First-principles data

formula	space group	case	theory	calculated Eg [eV]	measured
ordered W0.375Mo0.625N	P-3m1	under biaxial strain of -3% in the (0001) plane	WC	0.00	-
Al3PAs2	P3m1	-	GW (G₀W₀@PBE)	2.02	-
Ag5Pb2O6	P-31m	applied [0001]–[11-20] shear of +6.75%	TPSS	0.00	unstrained Ag5Pb2O6 (P-31m): band gap = 0 eV (a metal, no gap)
SrAl2ZrO6	P4/mmm	-	LDA	1.67	-
ordered GaP0.5Sb0.5	P-4m2	under biaxial strain of +1% in the (001) plane	PBE+D3(BJ)	0.15	-
1T-SnSe2	P-3m1	+1% uniaxial strain along [11-20]	HSE06@PBE	0.84	unstrained SnSe2 (P-3m1): band gap = 1.0 eV
ordered W0.75Mo0.25Si2	C2/m	under biaxial strain of -3% in the (010) plane	PBE	0.00	-
Cd2AsI	P3m1	fixed Hg2AsI cell	r2SCAN	0.00	-